DFT results

* beta-Ga2O3 in C2/m, Ca_Ga–Ge_Ga, charge +1, spin 1/2, on the Ga site with 4 O at a mean 1.84 Å and the Ga site with 6 O at a mean 2.00 Å, about C1 symmetry, nucleus: Ca with 6 O at 2.18 to 2.31 Å, part of the defect, 2.31 Å from the atom with the most spin: DD-PBE0 on HSE06 geometries quadrupole coupling eQVzz/h of ⁴³Ca -3.46 MHz, net spin on the atom (in its Voronoi cell) -0.001 electrons
* aminated monoclinic HfO2(001), with 3.8 bridging NH2 and 3.8 bridging OH per nm², surface Hf atom (bonded to 6 O, and to F of the adsorbate; 1.6 Å below the adsorbate-free surface's top heavy atom) beside reacted WF6 (split into F5H2NW (with NH2 from the slab, on Hf and O) and F (on Hf)), coverage 0.95 per nm²: r2SCAN ΔSCF on r2SCAN+rVV10 geometries (remark: its lab check passed, but had no case like this; the surface is metastable, as it has a lower form; its calibration, in a metal, may not carry over; other products may be lower; less sure for a transition metal in a compound) core-level Hf 4f7/2 binding energy (from the vacuum level of the adsorbate-free surface, calibrated to one measured line) 21.24 eV
* Si0.5Ge0.5(100)-(2×1), with one H on each dimer atom, etch step (*Ge)SiH3 + *Ge-H → *Ge + *Ge + SiH4(g) (SiH4 leaving, with a neighbour's H; once the site has reacted with 2 H2), at the Si that starts bonded to H at 1.48, H at 1.48, H at 1.49 and Ge at 2.39 Å, whose 2.39 Å bond breaks, 1.22 nm² cell: r2SCAN+rVV10 (remark: may include the relief of strain in an etched pit; one random arrangement of the alloy) zero-point correction to the reaction energy (to the separated products) -0.06 eV
* reaction Si2H6* → 2 SiH3* on Ru/Si-terminated CsCl-type RuSi(110) precovered with 7.2 Cl per nm², 0.97 nm² cell: harmonic transition-state theory on r2SCAN+rVV10//rev-vdW-DF2 (remark: the same calculation in rev-vdW-DF2 missed its lab check on clean surfaces' barriers; the surface itself rearranges; the layer rearranges into a higher form than its reference, and a lower one may exist; any barrier to entering the layer is left out) log10 of the reaction probability per collision from the gas (300 °C, if the layer doesn't block it) 0.0